Q: What does r²SCAN give for NaFeO2 (R-3m) (+1.6% uniaxial strain along [0001])?
A: The net magnetization is 1.25 Bohr magnetons per atom.

Q: What does PBE give for Co3Se2Sn2 (No. 166) (lattice fixed to that of Co3Sn2S2)?
A: The electronic density of states near the Fermi level (within about 0.2 eV) is 0.520 states/eV per atom, the spin polarisation near the Fermi level is 22.41 % and the maximum local spin moment is 0.256 μ_B.

Task: estimate the LDA result for GeSi7Sn4 (No. 8) (uniaxially strained by -1% along [010]).
Answer: volume 23.7 Å³/atom

Task: estimate the LDA result for InAlAsBi (R3m).
Answer: frequency of the lowest Γ-point optical mode (negative values denote imaginary frequencies) 38.61 1/cm

Q: What does PBEsol give for In6N5P (Cm)?
A: The volume is 16.9 Å³/atom.

Q: What does PBE give for Ni3PtSi2Ti2 (No. 6) (uniaxially strained by +2.4% along [001])?
A: The distance from platinum to the furthest atom in its first coordination sphere is 2.973 Å and the average strain perpendicular to the loading direction is -0.848 %.

Q: What does PW91 give for ScSi4Sn3 (No. 221)?
A: The electronic density of states near the Fermi level (within about 0.2 eV) is 0.613 states/eV per atom.

Task: estimate the SevenNet-0 (machine-learned potential) result for B2CoFe (No. 38) (remark: without LO-TO splitting).
Answer: highest Γ-point phonon frequency 687 1/cm

Q: What does PBE give for MgO5Zn4 (No. 119) (remark: doubtful: it includes the strain energy of another functional's geometry)?
A: The E_f is -1.61 eV/atom.

Q: What does PBE+D3(BJ) give for InTe4V (No. 187) (FM state)?
A: The E_f is -0.07 eV/atom.

Q: What does PBE give for CO8SiSn2 (No. 5) (+3% (100) biaxial strain, out-of-plane dimension fixed)?
A: The electron effective mass is 0.61 m_0.

Task: estimate the MACE-MPA-0 (machine-learned potential) result for Al3Co6TaTi2 (No. 25).
Answer: frequency of the lowest Γ-point optical mode (negative values denote imaginary frequencies) 73.64 1/cm

Q: What does PBEsol give for AuInSb2 (No. 156)?
A: The volume is 31.0 Å³/atom.

Task: estimate the PET-MAD-S 1.6 (machine-learned potential) result for Ba2Br6Mg (No. 164) (remark: without LO-TO splitting).
Answer: highest Γ-point phonon frequency 304 1/cm

Task: estimate the SevenNet-l3i5+D3(BJ) (machine-learned potential) result for parascandolaite (F3KMg) (+1% biaxial strain parallel to (110)).
Answer: elastic strain energy 1.163 meV/atom and average in-plane normal stress (+ tensile, − compressive) 1.415 GPa

Q: What does r²SCAN give for Mn2SeTe (P2/m) (+1.5% uniaxial strain along [001])?
A: The volume is 22.7 Å³/atom.